First-principles data

RPA predicts that indium monobromide (InBr) (Cmcm, orthorhombic) (at the r2SCAN+rVV10 geometry) has a ΔHf of -0.78 eV per atom. In experiments on it, the formation enthalpy is -41.9 kcal/mol, or -0.908 eV/atom (298 K).
PBE+D3 gives MAX-phase chromium aluminium carbide a spin magnetic moment of Cr of 0.46 Bohr magnetons and a spin magnetic moment of C of 0.02 Bohr magnetons.
rev-vdW-DF2 gives RbSn2Br5 (I4/mcm) a V/N of 31.7 Å³/atom.
G₀W₀@r2SCAN predicts that Cs2AgBiBr6 (Fm-3m) (on the r2SCAN+rVV10 structure) has a calculated electronic band gap of 2.68 eV. Experiment gives it a band gap of 1.9 eV (double perovskite).